Calculations on Sn2CaSe2S (Amm2, #38) with DFT-PBEsol yield a mean bond length at the Se site for 6-fold coordination of 2.951 Å. Calculations on Ba2CaSnSe2S2 (P2/m) with DFT (r2SCAN) yield a mean bond length at the Se site for 6-fold coordination of 3.114 Å and a mean bond length at the S site for 6-fold coordination of 3.113 Å. With hybrid DFT (HSE06), we obtain for Tl3La3S3Te2Se (Cm, #8) a mean bond length at the Se site for 6-fold coordination of 3.166 Å and a mean bond length at the Te site for 6-fold coordination of 3.295 Å. Calculations on Pb3SnSTeSe2 (Pmm2, #25) with DFT-PBEsol yield a mean bond length at the Se site for 6-fold coordination of 3.068 Å. Calculations on MgPbSn4SeS5 (Pm) with DFT-PBEsol yield a mean bond length at the Se site for 6-fold coordination of 2.914 Å and a mean bond length at the S site for 6-fold coordination of 2.867 Å. Calculations on the strontium calcium tin selenide Sr2CaSnSe4 (P2/m, #10) with DFT (r2SCAN) yield a mean bond length at the Se site for 6-fold coordination of 3.074 Å. Calculations on Ca4Sr2TeSe5 (C2, #5) with DFT (r2SCAN) yield a mean bond length at the Se site for 6-fold coordination of 3.048 Å. With DFT (r2SCAN), we obtain for ordered NaLaSe1.5S0.5 (Cm, #8) a mean bond length at the Se site for 6-fold coordination of 3.045 Å and a mean bond length at the S site for 6-fold coordination of 2.996 Å.